We ran RPBE on AcPtP(1 1 0) in P2_13 and found that its adsorption energy of N by RPBE is -0.30 eV.
We ran RPBE on ThRu2Si2(0 0 1) in I4/mmm and found that its adsorption energy of N by RPBE is -0.61 eV.
We ran RPBE on a (2 1 1) slab of dicobalt boride (Co2B) in I4/mcm and found that its adsorption energy of N by RPBE is -0.17 eV, its adsorption energy of O by RPBE is -0.36 eV and its adsorption energy of N less that of O by RPBE is 0.18 eV.
When DyCo3B2(10-10) in P6/mmm is calculated with RPBE, the adsorption energy of N by RPBE is -1.34 eV.
When the (0001) surface of LiLaP in P63/mmc is calculated with RPBE, the adsorption energy of N by RPBE is -2.85 eV.
We ran RPBE on the (10-10) surface of HoRu3B2 in P6/mmm and found that its adsorption energy of N by RPBE is -1.27 eV.
When Ru2Os2B3(0001) in R3m is calculated with RPBE, the adsorption energy of N by RPBE is -0.57 eV, the adsorption energy of O by RPBE is 0.08 eV and the adsorption energy of N less that of O by RPBE is -0.65 eV.
When the (112) surface of HoCuP2 in P4/nmm is calculated with RPBE, the adsorption energy of N by RPBE is 0.50 eV.
When a (1 1 1) slab of lanthanum nickel carbide (LaNiC2) in Amm2 is calculated with RPBE, the adsorption energy of N by RPBE is -1.09 eV.
We ran RPBE on HoNiC2(1 1 1) in Amm2 and found that its adsorption energy of N by RPBE is -0.77 eV.
We ran RPBE on Nd2Ru2SnC(0 0 1) in Immm and found that its adsorption energy of N by RPBE is 0.06 eV.
When HfTiNi2P2(1 2 0) in Pmn2_1 is calculated with RPBE, the adsorption energy of N by RPBE is -0.39 eV.
When the (0001) surface of La3Cu2Si4 in P-62m is calculated with RPBE, the adsorption energy of N by RPBE is -2.03 eV.
We ran RPBE on Tm2Mo2C3(0 0 1) in C2/m and found that its adsorption energy of N by RPBE is -0.89 eV.
We ran RPBE on the (10-12) surface of LaCuPb in P63mc and found that its adsorption energy of N by RPBE is -1.33 eV.
We ran RPBE on LuFe2Si2(0 0 1) in I4/mmm (remark: relaxed again to a c axis 8% shorter than its try's) and found that its adsorption energy of N by RPBE is 0.15 eV.